Simulation summary

[r2SCAN+U] TaMo2O6 (P-421m): volume = 11.8 Å³/atom
[r²SCAN] Co3Ga (P4/mmm): shear modulus = 94 GPa, Young's modulus = 240 GPa
[r2SCAN+rVV10] AgTaSb2Te6 (P-1), no spin: computed band gap = 0.00 eV
[r²SCAN] MgGa2TiO6 (Pna21): formation energy = -2.66 eV/atom
[derived from r2SCAN and from the RPA on formation and cohesion (on r2SCAN's orbitals)] CoPSe (Pmn21): excess of the RPA's formation energy over the functional's = -0.02 eV per atom
[r2SCAN+rVV10] Ni3GeS5 (Pbca): density = 4.67 g/cm³, energy above competing phases = 24 meV/atom, cohesive energy = 4.25 eV/atom, states at Fermi level = 0.32 per eV per atom
[GGA-PBEsol] LaMoN3 (R3c): formation energy = -1.02 eV/atom
[r²SCAN] ZnTa2O5 (C2/c): density = 9.06 g/cm³, energy above competing phases = 295 meV/atom, cohesive energy = 6.36 eV/atom
[PBEsol+DMFT at 600 K with a fixed double counting] Ca2Fe3Si4 (Cmcm), double counting: fixed, bands: pbesol, kelvin: 600: magnetic ions' share of the states at the poorer edge of the gap by DMFT, taken as 0 if there is no gap or a wide band sets it = 0.00 %
[r²SCAN] BaGa3SbO5 (P21): formation energy = -2.01 eV/atom
[r2SCAN+rVV10] ScAlZrSe5 (C2/m): computed band gap = 1.14 eV
[HSE] tavorite V(PO4)F: largest atomic moment = 0.79 μB, magnetisation = 0.14 T, lead of parallel spins over the best other order = 0.0 meV per magnetic atom